A surface Co atom (bonded to 9 Co, and to Si of the adsorbate; level with the adsorbate-free surface's top heavy atom) beside the adsorbed product of the step SiCl4 → SiCl3* + Cl* on bare Co(0001) (coverage 1.19 per nm²) was studied in r²SCAN ΔSCF on r²SCAN+rVV10 geometries (remark: its lab check passed, but had no case like this; the product may have lower forms; about the mean of a spin-split line), where its Co 2p3/2 chemical shift referenced to the substrate's own Co 2p3/2 line equals 0.02 eV, its ΔBE_initial(Co 2p3/2) vs. substrate peak equals -0.17 eV and its core-hole screening contribution to the Co 2p3/2 BE shift relative to the substrate signal equals 0.19 eV.